DFT results

According to r2SCAN, KCu6P2 (P4/mmm) has a bulk modulus of 49 GPa.